DFT results

r²SCAN+rVV10, an upper bound predicts that Sn2P2Se6 (Pc) has a depth of the polar well of 2.3 meV per atom and a barrier to reversing the polarisation of 7.4 meV per atom. vdW-DF3-opt2 predicts that ordered BiCd0.5Zn0.5O3 (#146) has a depth of the polar well of 46.2 meV per atom. r²SCAN, an upper bound gives K2(HTeO3)2·H2O (P21) a depth of the polar well of 32.4 meV per atom and a barrier to reversing the polarisation of 39.6 meV per atom. r²SCAN+D4 gives MoO3·H2O (#36) a depth of the polar well of 16.0 meV per atom and a barrier to reversing the polarisation of 16.0 meV per atom.